First-principles data

WC [P-6m2], vacancy-mediated Au diffusion, on the W sublattice, in a pair with one W vacancy / optB86b-vdW on r2SCAN geometries (remark: the same calculation in r2SCAN missed its lab check) / activation energy for diffusion with a frozen-in vacancy concentration: 2.96 eV